Simulation summary

KBa2RhH8 (space group P-3m1) | DFT (r2SCAN) | abs(CQ) for Ba: 1.19 MHz | highest zero-field quadrupole resonance frequency of the Ba nuclei: 0.597 MHz | Vzz(Rh): -1.03 ×10²¹ V/m² | electric field gradient asymmetry η at the rhodium nucleus: 0.00
C1 Fe1 Mn1 Sc2 Si2 (space group Cm, No. 8) | DFT (r2SCAN) | largest local spin moment inside an integration sphere: 1.83 μB
Ag1 Br1 O4 Tc1 (space group C2/m, No. 12) | DFT (r2SCAN) | average electron effective mass: 2.30 m_e
AuCu3-type YIn₃ (space group Pm-3m, No. 221) | DFT (r2SCAN) | absorptive part of the interband relative permittivity at 3 eV: 9.7 | absorptive part of the interband relative permittivity at 5 eV: 7.3
Ga5 Pd1 (space group P2₁/m, No. 11) | DFT (r2SCAN) | Re εr at 633 nm wavelength: -2.1 | imaginary part of the dielectric function at 633 nm: 32
Na1 O4 Pa1 Sr1 (space group Imma, No. 74) | DFT (r2SCAN) | calculated SOC-corrected minimum direct gap: 3.52 eV
Cu1 Rh3 Y4 (space group P4/mmm, No. 123) | DFT (r2SCAN) | formation enthalpy: -0.71 eV/atom
C₁₅H₁₀Cl₂N₂O₂ (space group P-1, No. 2) | r²SCAN+rVV10 | minimum C–Cl interatomic distance: 1.73 Å
Al5 Zn2 Zr1 (space group I4/mmm, No. 139) | DFT (r2SCAN) | average QTAIM charge of Zr: 0.82 e | average QTAIM charge of Zn: -0.49 e | average QTAIM charge of Al: 0.03 e
Na1 O6 Si2 Y1 (space group C2/c, No. 15) | DFT (r2SCAN) | average volume per atom: 12.3 A^3/atom
Au2 Ge1 Ni1 O4 (space group P2/m, No. 10) | r²SCAN+U | C11: 263 GPa | C12: 94.1 GPa | C13: 115 GPa | C22: 260 GPa | C23: 114 GPa | C33: 458 GPa
Hf3Sn (space group Pm-3m) | DFT (r2SCAN) | avg. Bader vol. (Hf): 19.3 Å³ | avg. Bader vol. (Sn): 28.3 Å³
Ca3 O4 Zn1 (space group Cmmm, No. 65) | DFT (r2SCAN) | formation enthalpy: -2.74 eV/atom
C2 P1 S3 Sc6 (space group C2/m, No. 12) | DFT (r2SCAN) | Sc 3d orbital occupancy per atom: 1.8 | C 2p orbital occupancy per atom: 3.5 | barycentre of the filled part of the C 2p band referenced to the Fermi energy: -2.33 eV | P 3p orbital occupancy per atom: 4.1 | barycentre of the filled part of the P 3p band referenced to the Fermi energy: -3.28 eV | S 3p orbital occupancy per atom: 4.8
Cr1 In1 S4 Zn1 (space group Imma, No. 74) | r²SCAN shifted to the HSE06 gap | real part of the refractive index for E ∥ a at 589 nm: 2.82 | index of refraction along b at a wavelength of 589 nm: 2.79 | refractive index along the c axis at 589 nm: 2.81
Se2 Sr1 Y1 (space group R-3m, No. 166) | r²SCAN+rVV10 | average volume per atom: 26.4 A^3/atom
zinc hexafluorozirconate (ZnZrF₆) (space group Fm-3m, No. 225) | r²SCAN with spin–orbit coupling | VB spin splitting: 0.00 meV | valence-band spin-splitting coefficient α: 0.00 eV Å | spin-orbit split-off energy of the conduction band: 0.10 eV | spin-splitting energy ΔE (CB): 0.00 meV | linear spin-splitting coefficient of the conduction band: 0.00 eV Å
Cl4 I2 Rb2 Th1 (space group I4/mmm, No. 139) | r²SCAN+rVV10 | average electron effective mass: 17.00 m_e
C16H12Cl2O2S (space group P-1) | r²SCAN+rVV10 | minimum C–H interatomic distance: 1.08 Å | minimum C–O interatomic distance: 1.37 Å | nearest-neighbour spacing d(C–C): 1.38 Å | minimum O–S interatomic distance: 1.49 Å | minimum C–Cl interatomic distance: 1.73 Å
Cu4 Ga7 Sc3 (space group C2/m, No. 12) | DFT (r2SCAN) | average volume per atom: 15.7 A^3/atom
Sr2BrCl3 (space group Amm2) | hybrid DFT (HSE06) | calculated minimum direct band gap: 6.12 eV | calculated band gap with SOC: 6.07 eV
Cl6 Li2 Re1 (space group R-3, No. 148) | r²SCAN+rVV10 | effective mass of conduction electrons within the a–b plane: 6.4 m_e | c-axis electron effective mass: 10 m_e
In7 La3 Zn4 (space group C2/m, No. 12) | DFT (r2SCAN) | absorptive part of the interband relative permittivity at 3 eV: 15 | absorptive part of the interband relative permittivity at 5 eV: 6.7
Cl6 Cu2 K3 (space group Immm, No. 71) | r²SCAN+rVV10 | average volume per atom: 24.6 A^3/atom
Ba₂(C₂HO₄)₂(C₂O₄)·2H₂O (space group P2₁/c, No. 14) | r²SCAN+rVV10 | convex hull distance ΔE_hull: 54 meV/atom | atomization energy per atom: 5.29 eV/atom | density: 2.90 g/cm³
C₁₂H₁₀Cd₂N₁₆ (space group P-1, No. 2) | r²SCAN+rVV10 | H 1s orbital occupancy per atom: 0.7 | centre of gravity of the occupied H 1s states with respect to the top of the valence band: -6.47 eV
B4 Fe2 Ir2 Rh1 Y2 (space group Fmmm, No. 69) | DFT (r2SCAN) | resistivity × MFP, worst axis: 17.7 ×10⁻¹⁶ Ω m²
LiAg2F4 (space group Fddd) | hybrid DFT (HSE06) | calculated E_gap: 0.00 eV
Se3 V2 (space group P2₁/m, No. 11) | DFT (r2SCAN) | spin polarization P at the Fermi energy: -26 %
Th2PtP2 (space group P63/mmc) | DFT (r2SCAN) | reflection dip wavelength λ_dip: 480 nm | R at the reflectance dip: 31 %
Al3 Ge2 Mn1 Sc3 (space group P-62m, No. 189) | DFT (r2SCAN) | d ln μ/d ln V of the magnetic moment μ: 1.12 | bulk modulus of elasticity: 97.8 GPa
Cs3 P2 S8 Sm1 (space group P2₁/c, No. 14) | r²SCAN+rVV10 | Cs 5p orbital occupancy per atom: 6.0 | centre of gravity of the occupied Cs 5p states with respect to the top of the valence band: -7.61 eV | Sm 5d orbital occupancy per atom: 1.8 | P 3p orbital occupancy per atom: 2.8 | S 3p orbital occupancy per atom: 4.7 | centre of gravity of the occupied S 3p states with respect to the top of the valence band: -2.16 eV